Calculated properties

## ZrNa2Si4O11 (C2/c, monoclinic)
G0W0@r2SCAN results
calculated difference between the direct and fundamental G0W0 band gaps without excitonic effects: 0.07 eV

## Rb2Sn(CO3)2 (R-3m)
G0W0@r2SCAN results
calculated difference between the direct and fundamental G0W0 band gaps without excitonic effects: 0.24 eV

## Rb2Se (rubidium selenide) (P-62m, hexagonal)
G0W0@r2SCAN results
calculated difference between the direct and fundamental G0W0 band gaps without excitonic effects: 0.00 eV

## YTh2SiN5 (P-4c2)
G0W0@r2SCAN results
calculated difference between the direct and fundamental G0W0 band gaps without excitonic effects: 0.00 eV

## LiBO2 (lithium metaborate) (P41212, tetragonal)
G0W0@r2SCAN results
calculated difference between the direct and fundamental G0W0 band gaps without excitonic effects: 0.18 eV

## Al2S3 (aluminium sulfide) (R-3c, rhombohedral)
G0W0@r2SCAN results
calculated difference between the direct and fundamental G0W0 band gaps without excitonic effects: 0.31 eV

## CaNa2H4 (Cmmm, orthorhombic)
G0W0@r2SCAN results
calculated difference between the direct and fundamental G0W0 band gaps without excitonic effects: 0.08 eV

## CdMgK2Br6 (Pmn21, orthorhombic)
G0W0@r2SCAN results
calculated difference between the direct and fundamental G0W0 band gaps without excitonic effects: 0.03 eV

## K4Se3 (R-3m, rhombohedral)
G0W0@r2SCAN results
calculated difference between the direct and fundamental G0W0 band gaps without excitonic effects: 0.00 eV

## YAlO3 (Pnma)
G0W0@r2SCAN results
calculated difference between the direct and fundamental G0W0 band gaps without excitonic effects: 0.00 eV

## walstromite (Ca2BaSi3O9)
G0W0@r2SCAN results
calculated difference between the direct and fundamental G0W0 band gaps without excitonic effects: 0.00 eV

## Mo3InLiO8 (P3m1, trigonal)
G0W0@r2SCAN results
calculated difference between the direct and fundamental G0W0 band gaps without excitonic effects: 0.00 eV